Simulation summary

clean GaAs(001)-β2(2×4), reaction AsH2C(CH3)3(g) → AsHC(CH3)3* + H* (dissociative adsorption; AsHC(CH3)3 goes to the Ga atom and H to the As atom) at a threefold atom at the trench's edge and the dimer atom that it bears (bare Ga and bare As), 2.55 nm² cell | transition-state theory on HSE06-D3(BJ)//r2SCAN+rVV10 (remark: r2SCAN+rVV10 missed its lab check on barriers) | log10 of the rate constant of crossing the barrier in s⁻¹ (from the adsorbed state, 400 °C) 4.6 | log10 of the rate constant of crossing the barrier in s⁻¹ (from the adsorbed state, 550 °C) 6.2 | log10 of the rate constant of crossing the barrier in s⁻¹ (from the adsorbed state, 700 °C) 7.2
a-SiO2 with an areal fluorine density of 4.1×10¹⁴ cm⁻², etch step (*O)2SiF2 + Cl(g) → (*O)SiClF2 + *O• (Cl• breaking the Si-O back bond, from the Si side; once the site has reacted with 1 HF), at a site where one Si atom starts bonded to F at 1.56, F at 1.57, O at 1.60, O at 1.60 Å, 1.45 nm² cell | transition-state theory on HSE06-D3(BJ)//r2SCAN+rVV10 (remark: this method missed its lab check on barriers; one patch of a glass that a learned potential made; one site of one small amorphous model; semilocal DFT tends to lower or remove radicals' barriers; the surface is metastable, as it has a lower form) | log10 of the rate constant of crossing the barrier in s⁻¹ (from the adsorbed state, 25 °C) -9.3 | log10 of the rate constant of crossing the barrier in s⁻¹ (from the adsorbed state, 250 °C) -0.2
clean Cu(111), reaction F* + H* → HF (ligand's removal by adsorbed hydrogen; following HF → F* + H*), 0.88 nm² cell | transition-state theory on rev-vdW-DF2//r2SCAN+rVV10 (remark: not checked against measurements) | log10 of the rate constant of crossing the barrier in s⁻¹ (100 °C) 0.7 | log10 of the rate constant of crossing the barrier in s⁻¹ (200 °C) 3.6 | log10 of the rate constant of crossing the barrier in s⁻¹ (300 °C) 5.4 | log10 of the rate constant of crossing the barrier in s⁻¹ (400 °C) 6.8
amorphous HfF4, ligand transfer F* + Hacac → acac* + HF, which hands acac to a top Hf atom (originally bonded to 6 F), 1.39 nm² cell | transition-state theory on rev-vdW-DF2//r2SCAN+rVV10 (remark: r2SCAN+rVV10 missed its lab check on barriers; a higher saddle may lie on the way; one site of one small amorphous model; the products lie above the transition state) | log10 of the rate constant of crossing the barrier in s⁻¹ (from the adsorbed state, 150 °C) 4.4 | log10 of the rate constant of crossing the barrier in s⁻¹ (from the adsorbed state, 250 °C) 5.9 | log10 of the rate constant of crossing the barrier in s⁻¹ (from the adsorbed state, 350 °C) 6.9
GaN(0001) surface with spectator H adatoms away from the reaction site, reaction SiH2(g) + NH2* → NH(SiH3)* (insertion in a surface bond) at a surface Ga atom, H on three top atoms in four, a neighbouring Ga bears H, 1.05 nm² cell | transition-state theory on ωB97M-V//r2SCAN+rVV10 (remark: not checked against measurements; a higher saddle may lie on the way; the surface rearranged as it relaxed) | log10 of the rate constant of crossing the barrier in s⁻¹ (from the adsorbed state, 700 °C) -3.6 | log10 of the rate constant of crossing the barrier in s⁻¹ (from the adsorbed state, 900 °C) -0.5 | log10 of the rate constant of crossing the barrier in s⁻¹ (from the adsorbed state, 1100 °C) 1.7
clean Si(001)-(2×1) under −1.5% biaxial strain, reaction SiH4(g) → SiH3* + H* (dissociative adsorption) at the two atoms of one dimer (bare Si and bare Si), 2.29 nm² cell | transition-state theory on rev-vdW-DF2//r2SCAN+rVV10 (remark: r2SCAN+rVV10 missed its lab check on barriers) | log10 of the rate constant of crossing the barrier in s⁻¹ (from the adsorbed state, 800 °C) 10.4
pseudomorphic Si0.5Ge0.5(001)-2×1 on the Si lattice (−2.0% strain), with co-adsorbed H on sites surrounding the reaction site, reaction Si2H6(g) → SiH3* + SiH3* (dissociative adsorption) at the two atoms of one dimer (bare Ge and bare Ge), 2.36 nm² cell | transition-state theory on rev-vdW-DF2//r2SCAN+rVV10 (remark: r2SCAN+rVV10 missed its lab check on barriers; one random arrangement of the alloy) | log10 of the rate constant of crossing the barrier in s⁻¹ (from the adsorbed state, 800 °C) 9.4 | log10 of the rate constant of crossing the barrier in s⁻¹ (from the adsorbed state, 1000 °C) 9.7
hydroxylated m-HfO2(-111) with 2.3 terminal and 2.3 bridging OH groups per nm², reaction O-H* + SiMe3Cl → O-SiMe3* + HCl (first ligand exchange), 1.31 nm² cell | transition-state theory on r2SCAN+rVV10 (remark: this method missed its lab check on barriers; a lower path may exist; the saddle may be that of another motion) | log10 of the rate constant of crossing the barrier in s⁻¹ (from an intermediate, 100 °C) -0.9 | log10 of the rate constant of crossing the barrier in s⁻¹ (from an intermediate, 200 °C) 2.0 | log10 of the rate constant of crossing the barrier in s⁻¹ (from an intermediate, 300 °C) 3.9 | log10 of the rate constant of crossing the barrier in s⁻¹ (from an intermediate, 400 °C) 5.3
hydroxylated α-Al2O3(0001), with 15.3 bridging OH per nm², reaction O-SiMe2(NMe2)* + H2O → O-SiMe2(OH)* + HNMe2 (co-reactant's ligand exchange; following O-H* + SiMe2(NMe2)2 → O-SiMe2(NMe2)* + HNMe2; the grafted Si is bonded to one O of the surface), 1.37 nm² cell | transition-state theory on HSE06-D3(BJ)//r2SCAN+rVV10 (remark: r2SCAN+rVV10 missed its lab check on barriers) | log10 of the rate constant of crossing the barrier in s⁻¹ (from the adsorbed state, 300 °C) -3.8 | log10 of the rate constant of crossing the barrier in s⁻¹ (from the adsorbed state, 400 °C) -1.5
Ru(0001) with 4.0 F per nm² on its terrace, etch step *RuO2F + *F → RuO2F2(g) (the Ru is an adatom, and takes F from the terrace), 1.01 nm² cell | transition-state theory on RPBE//r2SCAN+rVV10 (remark: not checked against measurements; a higher saddle may lie on the way; a structure isn't fully relaxed; the path was followed in a higher electronic state; the products lie above the transition state) | log10 of the rate constant of crossing the barrier in s⁻¹ (25 °C) 4.0 | log10 of the rate constant of crossing the barrier in s⁻¹ (250 °C) 8.1 | log10 of the rate constant of crossing the barrier in s⁻¹ (600 °C) 10.3
W(110) with 3.5 Cl/nm² on the terrace, etch step *WO2 + *Cl → WO2Cl(g) (the W is an adatom, and takes Cl from the terrace), 1.13 nm² cell | transition-state theory on RPBE//r2SCAN+rVV10 (remark: not checked against measurements; a higher saddle may lie on the way; the products lie above the transition state) | log10 of the rate constant of crossing the barrier in s⁻¹ (25 °C) -3.4 | log10 of the rate constant of crossing the barrier in s⁻¹ (250 °C) 3.6 | log10 of the rate constant of crossing the barrier in s⁻¹ (600 °C) 7.4
β-Si3N4(0001) with 6.0 NH2 and 6.0 NH per nm², etch step (*N)2(*NH)GeF + HCl(g) → (*N)2GeClF···*NH2 (HCl adding across the Ge-N back bond (to *NH); Ge in place of the reacting Si atom), 1.50 nm² cell | transition-state theory on HSE06-D3(BJ)//r2SCAN+rVV10 with a ωB97M-V cluster correction (remark: r2SCAN+rVV10 missed its lab check on barriers; a higher saddle may lie on the way; a proton is already shared or passed in the adsorbed state) | log10 of the rate constant of crossing the barrier in s⁻¹ (from the adsorbed state, 25 °C) -6.9 | log10 of the rate constant of crossing the barrier in s⁻¹ (from the adsorbed state, 250 °C) 1.7 | log10 of the rate constant of crossing the barrier in s⁻¹ (from the adsorbed state, 600 °C) 6.3
RuAl(110), terrace coverage 1.0 Br/nm², etch step *AlBr + *Br → AlBr2(g) (the Al is an adatom, and takes Br from the terrace), 1.00 nm² cell | transition-state theory on rev-vdW-DF2//r2SCAN+rVV10 (remark: not checked against measurements; a higher saddle may lie on the way; its electronic state is in doubt; r2SCAN+rVV10's magnetism here may be an artefact; the products lie above the transition state) | log10 of the rate constant of crossing the barrier in s⁻¹ (25 °C) 4.1 | log10 of the rate constant of crossing the barrier in s⁻¹ (250 °C) 7.6 | log10 of the rate constant of crossing the barrier in s⁻¹ (600 °C) 9.4
non-crystalline InGaZnO4 with an adsorbate-free surface, reaction NH3 → NH2* + H* (dissociative adsorption), 1.16 nm² cell | transition-state theory on HSE06-D3(BJ)//r2SCAN+rVV10 (remark: r2SCAN+rVV10 missed its lab check on barriers; one patch of a glass that a learned potential made) | log10 of the rate constant of crossing the barrier in s⁻¹ (from the adsorbed state, 100 °C) 2.2 | log10 of the rate constant of crossing the barrier in s⁻¹ (from the adsorbed state, 200 °C) 4.4 | log10 of the rate constant of crossing the barrier in s⁻¹ (from the adsorbed state, 300 °C) 5.8 | log10 of the rate constant of crossing the barrier in s⁻¹ (from the adsorbed state, 400 °C) 6.8
Si(001)-(2×1):H with one As atom in the nearest like top-layer position not directly bonded to the reaction site, which is itself not part of the H coverage, reaction Si2H6(g) → SiH3* + SiH3* (dissociative adsorption) at the two atoms of one dimer (bare Si and bare Si), no H on As, 2.36 nm² cell | transition-state theory on rev-vdW-DF2//r2SCAN+rVV10 (remark: r2SCAN+rVV10 missed its lab check on barriers) | log10 of the rate constant of crossing the barrier in s⁻¹ (from the adsorbed state, 800 °C) 10.5 | log10 of the rate constant of crossing the barrier in s⁻¹ (from the adsorbed state, 1000 °C) 10.9
otherwise Cl-saturated Ge(001)(2×1), reaction Cl* + H* → HCl(g) (recombinative desorption) at the two atoms of one dimer (Ge-Cl and Ge-H), 2.56 nm² cell | transition-state theory on HSE06-D3(BJ)//r2SCAN+rVV10 (remark: r2SCAN+rVV10 missed its lab check on barriers; the products lie above the transition state) | log10 of the rate constant of crossing the barrier in s⁻¹ (300 °C) -0.5 | log10 of the rate constant of crossing the barrier in s⁻¹ (400 °C) 1.5 | log10 of the rate constant of crossing the barrier in s⁻¹ (500 °C) 3.0